Simulation summary

Crystal  Symmetry  Case  Functional  Remark  Result  experiment
Y2Ru2Si  Immm  -  r²SCAN  -  V/N 19.6 A^3/atom  -
LiPa3O8  #221  -  DD-r2SCANH with spin-orbit coupling  -  energy by which the lowest direct gap exceeds the band gap with the DD-r2SCANH functional 0.09 eV  -
Tb2Pt9Ge3  C2/c  (110) surface  r²SCAN  -  surface formation energy 1.43 J m⁻²  -
Sb2TeSe2  #160  (0001) surface  r2SCAN+D4  -  surface formation energy 0.15 J m⁻²  -
Bi2O2S  #58  W_Bi defect  a hydrogen-like model (on r2SCAN's band mass)  a hydrogen-like estimate  E_C − E_D (HSE06) 0.00 eV  -
V  Pm-3n  -  r²SCAN  -  modulus of elasticity in shear 40 GPa; Young's modulus 112 GPa  V (Im-3m): Young's modulus = 130 GPa (293 K); V (bcc, Im-3m): shear modulus = 48.1 GPa (polycrystal)
Sc6SeS5  C2/m  -  r²SCAN  -  V/N 18.1 A^3/atom  -
Ni2PtGa  P4/mmm  (111) surface  RPBE  on (111), O next to Ni, H to Pt  DFT-RPBE H2O dissociation barrier starting from the gas-phase molecule 0.79 eV; RPBE transition-state energy for H2O dissociation 0.794 eV  -
TiMn2B4  #71  -  PBEsol  -  maximum local magnetic moment 1.77 μB; saturation magnetisation μ_0M_s 0.76 T; absolute spin polarisation at the Fermi level 20 %; magnetic energy difference ΔE = E_other − E_FM (lowest-energy other order) 4 meV per magnetic atom  -
Zn2Zr3O8  P63mc  (10-10) surface  r²SCAN  -  surface formation energy 1.17 J m⁻²  -
alpha'-Sr2SiO4  Pnma  -  HSE06  -  calculated band gap 6.34 eV  -
CdIn4P4Se  #160  -  the study of doping limits (r2SCAN, against HSE06's band edges)  -  n-type doping limit (E_CBM − E_F) -0.20 eV; p-type Fermi-level pinning energy above the valence-band maximum 0.48 eV  -